Computed values

r2SCAN+U gives Sr2ZnNi2(PO4)4 (P1) an energy above hull of 92 meV/atom and a density of 4.06 g/cm³.
r2SCAN+U gives Cs2CuPdO4 (Amm2) a magnetisation of 0.063 T and a spin polarisation at Fermi level of -100 %.